Simulation summary

According to optB88-vdW//rev-vdW-DF2, the reaction Mo(N(CH3)2)4(g) + 2 NH3(g) → Mo(s) + 2 CH3NCH2(g) + 4 CH3NH2(g) (remark: this method missed its lab check, putting depositions too far uphill) has a ΔE_elec of reaction of 1.38 eV, a thermodynamic driving force as ΔG of reaction at 200 °C, each gas at 1 bar of -1.13 eV, a thermodynamic driving force as ΔG of reaction at 300 °C, each gas at 1 bar of -1.63 eV and a thermodynamic driving force as ΔG of reaction at 400 °C, each gas at 1 bar of -2.13 eV. At the rev-vdW-DF2 level, the reaction Ru(C6H6)(chd)(g) + 5 H2(g) → Ru(s) + 6 C2H4(g) (chd: 1,3-cyclohexadiene) (remark: this method missed its lab check, putting depositions too far uphill) shows a ΔE_elec of reaction of 0.36 eV, a thermodynamic driving force as ΔG of reaction at 200 °C, each gas at 1 bar of -0.12 eV, a thermodynamic driving force as ΔG of reaction at 300 °C, each gas at 1 bar of -0.34 eV and a thermodynamic driving force as ΔG of reaction at 400 °C, each gas at 1 bar of -0.54 eV.